Task: estimate the rev-vdW-DF2 result for SiHCl₂ adsorbed on the Si-terminated (110) face of Mo₃Si after preadsorption of 3.0 CO species per nm² (1.35 nm² surface supercell) (remark: this method missed its lab check on clean surfaces).
Answer: E_f [HCl(g)/SiH₄(g)/H₂(g) reference] -2.81 eV and ΔE_ads relative to the clean surface (positive = weaker adsorption) 0.04 eV